orthorhombic palladium lead telluride (Pd$_3$Pb$_2$Te$_2$) (space group Pmmn); r2SCAN+rVV10; magnetic moment: 0.00 μB per atom
hexagonal thorium titanium germanide (ThTiGe$_3$) (space group P6$_3$/mmc); DFT-r2SCAN; magnetic moment: 0.00 μB per atom
tetragonal potassium barium bismuth oxide (KBa$_2$BiO) (space group P4/mmm); r2SCAN+rVV10; magnetic moment: 0.00 μB per atom
trigonal Li$_2$WO$_6$Te (space group P3); r2SCAN+rVV10; magnetic moment: 0.00 μB per atom
orthorhombic indium(III) fluoride (space group Imma); DFT-r2SCAN; magnetic moment: 0.00 μB per atom
orthorhombic intermetallic Y$_3$Ru$_4$Zn$_7$ (space group Immm); DFT-r2SCAN; magnetic moment: 0.00 μB per atom
willemite-II silicon nitride; DFT-r2SCAN; magnetic moment: 0.00 μB per atom
MgRh2Zn (space group Fm-3m); DFT-r2SCAN; magnetic moment: 0.00 μB per atom
rhombohedral Zr$_2$ONCl$_2$ (space group R3m); r2SCAN+rVV10 (remark: the magnetic order is undecided); magnetic moment: 0.00 μB per atom
YAl2Si2 (space group P-3m1); DFT-r2SCAN; magnetic moment: 0.00 μB per atom
tetragonal hafnium technetium hydride (HfTcH) (space group P4/mmm); DFT-r2SCAN; magnetic moment: 0.00 μB per atom
orthorhombic intermetallic V$_4$Mo$_2$ZnSn (space group Pmmm); DFT-r2SCAN (remark: the magnetic order is undecided); magnetic moment: 0.00 μB per atom
cubic intermetallic Li$_2$YbTl (space group Fm$\bar{3}$m); DFT-r2SCAN (remark: the magnetic order is undecided); magnetic moment: 0.06 μB per atom
Zn2PCl (space group P-4m2); r2SCAN+rVV10; magnetic moment: 0.00 μB per atom
tetragonal tantalum ruthenium platinum silicide (TaRuPt$_4$Si) (space group P4/mmm); DFT-r2SCAN (remark: the magnetic order is undecided); magnetic moment: 0.09 μB per atom
tetragonal mercury arsenide (HgAs$_2$) (space group I4$_1$22); DFT-r2SCAN; magnetic moment: 0.00 μB per atom
tetragonal CdRb$_2$Cl$_2$F$_2$ (space group I4/mmm); r2SCAN+rVV10; magnetic moment: 0.00 μB per atom
Mg6CuHg4 (space group Ibam); DFT-r2SCAN; magnetic moment: 0.00 μB per atom
tetragonal nickel platinum germanide (Ni$_2$PtGe) (space group I4/mcm); DFT-r2SCAN; magnetic moment: 0.00 μB per atom
tetragonal indium bismuthide (space group P4/nmm); DFT-r2SCAN; magnetic moment: 0.00 μB per atom
hexagonal intermetallic Ca$_3$RhPt$_2$Cd$_3$ (space group P$\bar{6}$2m); DFT-r2SCAN; magnetic moment: 0.00 μB per atom
rhombohedral yttrium tin selenide (Y$_2$SnSe) (space group R$\bar{3}$m); DFT-r2SCAN; magnetic moment: 0.00 μB per atom
tetragonal titanium disilicide (space group I4/mmm); DFT-r2SCAN; magnetic moment: 0.00 μB per atom
BaAu2H (space group P-6m2); DFT-r2SCAN; magnetic moment: 0.00 μB per atom
rhombohedral Sc$_2$NS (space group R$\bar{3}$m); DFT-PBEsol; magnetic moment: 0.00 μB per atom
cubic intermetallic Pd$_2$BeAl (space group Fm$\bar{3}$m); DFT-PBEsol; magnetic moment: 0.00 μB per atom
tetragonal lithium nickel hydride (Li$_2$NiH$_2$) (space group I4/mmm); DFT-r2SCAN (remark: the magnetic order is undecided); magnetic moment: 0.02 μB per atom
orthorhombic barium palladium phosphide (BaPd$_5$P$_3$) (space group Cmcm); DFT-r2SCAN; magnetic moment: 0.00 μB per atom
orthorhombic cesium silver zirconium telluride (Cs$_2$Ag$_2$ZrTe$_4$) (space group C222); DFT-r2SCAN; magnetic moment: 0.00 μB per atom
orthorhombic zinc dichloride (space group Pna2$_1$); r2SCAN+rVV10; magnetic moment: 0.00 μB per atom
hexagonal dimolybdenum nitride (space group P6$_3$/mmc); DFT-PBEsol; magnetic moment: 0.00 μB per atom
monoclinic tin hypothiodiphosphate (space group Pc); DFT-r2SCAN; magnetic moment: 0.00 μB per atom